Calculated properties

Task: estimate the B3LYP result for wurtzite CdSe (P63mc).
Answer: heat of formation -0.81 eV per atom
When it is measured, the formation enthalpy is -136 kJ/mol (α (hexagonal), 298 K).

Q: What does HSE06+D3 give for calcite-type iron borate (remark: D3 may have made this false)?
A: The heat of formation is -2.15 eV per atom.